| Compound | Case | Functional | Remark | Result |
|---|---|---|---|---|
| non-passivated (11-20) surface of 4H-SiC | C atom (in C2H5; bonded to 3 H and C) of reacted ZnEt2 (split into C2H5Zn (on C and Si) and C2H5 (on Si)), adsorption density 0.93 nm⁻² | r2SCAN on r2SCAN+rVV10 geometries | other products may be lower | Bader charge of C (ground state) 0.01 e; Bader charge of C (with the core hole, counting its charge) -1.09 e; adsorbate's gain of Bader electrons with the core hole (which overstates the charge transfer) 0.25 |
| chlorine-passivated Si(100)-2×1 surface with a single Cl on every dimer atom | C atom (in C4H11O3P; bonded to 2 H, C and P) of reacted BuPO3H2 (bonded to the surface, from which Cl came loose), adsorption density 0.42 nm⁻² | r2SCAN on r2SCAN+rVV10 geometries | other products may be lower | Bader charge of C (ground state) -0.67 e; Bader charge of C (with the core hole, counting its charge) -1.41 e; adsorbate's gain of Bader electrons with the core hole (which overstates the charge transfer) 0.14 |
| hydroxylated (0001) slab of wurtzite ZnO (bridging OH: 5.6 nm⁻²) | C atom (in CHO; bonded to H and O, and to O of the surface) of reacted HCOOH (split into OH (on Zn) and CHO (on O and Zn)), adsorption density 0.92 nm⁻² | r2SCAN on r2SCAN+rVV10 geometries | the slab has an unscreened polarization field; other products may be lower; less sure, as electrons probably drifted into a level that the hole pulls down | Bader charge of C (with the core hole, counting its charge) 0.46 e; adsorbate's gain of Bader electrons with the core hole (which overstates the charge transfer) 1.08 |
| α-cristobalite SiO2(101) surface with 4.9 single silanol groups per nm² | C atom (in a molecule with no bond to the surface; bonded to 3 H and C) of intact adsorbed (1,3-cyclohexadiene)(methylcyclopentadienyl)iridium, adsorption density 0.61 nm⁻² | r2SCAN on r2SCAN+rVV10 geometries | - | Bader charge of C (ground state) 0.02 e; Bader charge of C (with the core hole, counting its charge) -1.12 e; adsorbate's gain of Bader electrons with the core hole (which overstates the charge transfer) 0.04 |
| clean (100)-oriented MgO surface | C atom (bonded to N and 3 C; one of 2 alike) of intact adsorbed W(NtBu)2(NMe2)2, adsorption density 0.57 nm⁻² | r2SCAN on r2SCAN+rVV10 geometries | - | Bader charge of C (ground state) 0.48 e; Bader charge of C (with the core hole, counting its charge) -0.65 e; adsorbate's gain of Bader electrons with the core hole (which overstates the charge transfer) 0.15 |
| clean (100)-oriented TiN surface | C atom (in C4H12NSi; bonded to 2 H, N and C; one of 2 alike) of the adsorbed product of the step SiH2(NEt2)2 → SiH2(NEt2)* + NEt2*, adsorption density 0.86 nm⁻² | r2SCAN on r2SCAN+rVV10 geometries | the program warned about the relaxation's electronic state; the product may have lower forms | Bader charge of C (ground state) 0.35 e; range of the initial-state C 1s shifts over the like atoms (highest less lowest) 0.18 eV |
| TaN(100) (cubic, clean, distorted) | C atom (bonded to H and 2 C, and to Ta of the surface; C-C 1.38 to 1.46 Å, C-surface Ta 2.74 Å; one of 2 alike) of intact adsorbed CoCp2, adsorption density 0.65 nm⁻² | r2SCAN on r2SCAN+rVV10 geometries | the thin slab distorts; the surface is metastable, as it has a lower form; partly dissociated, with a bond stretched by over 18% | Bader charge of C (ground state) -0.22 e; Bader charge of C (with the core hole, counting its charge) -1.29 e; adsorbate's gain of Bader electrons with the core hole (which overstates the charge transfer) 0.75; range of the initial-state C 1s shifts over the like atoms (highest less lowest) 0.12 eV |
| clean Si0.5Ge0.5(100)-p(2×2) with buckled dimers | C atom (in C2H5; bonded to 3 H and C) of reacted ZnEt2 (split into C2H5Zn (on Ge) and C2H5 (on Si)), adsorption density 0.82 nm⁻² | r2SCAN on r2SCAN+rVV10 geometries | one random arrangement of the alloy; other products may be lower | Bader charge of C (ground state) -0.01 e; Bader charge of C (with the core hole, counting its charge) -1.12 e; adsorbate's gain of Bader electrons with the core hole (which overstates the charge transfer) 0.14 |